HSE predicts that PtRh2W3 (space group #123) has a second-order elastic constant C33 of 566.8 GPa, a second-order elastic constant C44 of 213.1 GPa, an isotropic Poisson ratio (VRH) of 0.265, a polycrystalline longitudinal sound velocity of 5.664 km/s, an aggregate shear-wave velocity VS of 3.202 km/s and a Debye temperature ΘD from the average sound velocity of 433.0 K.
r²SCAN predicts that ordered Ta0.5Nb0.5Co2Al3 (space group #139) (remark: without LO-TO splitting) has a highest phonon wavenumber at q = 0 (without LO–TO splitting) of 408 cm-1.
r²SCAN predicts that gadolinium oxybromide (space group #129) has a maximum local spin moment of 6.800 Bohr magnetons.
GGA-PBEsol gives W2TaCN2 (space group #5) (at 5 GPa) (remark: without LO-TO splitting) a highest phonon wavenumber at q = 0 (without LO–TO splitting) of 693 cm-1.
r²SCAN gives ordered Hg0.5Zn0.5S (space group #8) (remark: without LO-TO splitting) a highest phonon wavenumber at q = 0 (without LO–TO splitting) of 322 cm-1.
GW (G0W0 from HSE06) predicts that BaTeI (space group Immm) has a computed bandgap of 2.78 eV.
vdW-DF2 predicts that Cr2MnSe4 (space group #2) has a maximum local spin moment of 3.773 Bohr magnetons.
TPSSh predicts that C2BiO3 (space group #12) (biaxially strained by -1.6% in the (100) plane) has a computed minimum vertical band gap of 3.439 eV.
PBEsol+DMFT gives AlFeCo2 (space group #225) (biaxially strained by -2% in the (001) plane) a largest local d moment surviving at long times in the paramagnet of 2.509 Bohr magnetons and a largest instantaneous d-shell magnetic moment of 2.735 Bohr magnetons.
HISS gives trititanium aluminide (space group #139) (in the Ti3In lattice) a N(E) within ~0.2 eV of EF of 0.595 states/eV per atom and an average band velocity magnitude at EF of 3.770 10⁵ m/s.
SevenNet-l3i5 (machine-learned potential) gives Ag3ZnPt4La2 (space group #21) a volume of 20.8 Å3/atom.
GGA-PBEsol gives NaICl2 (space group #15) (biaxially strained by +1% in the (001) plane) (remark: without LO-TO splitting) a highest phonon wavenumber at q = 0 (without LO–TO splitting) of 262 cm-1.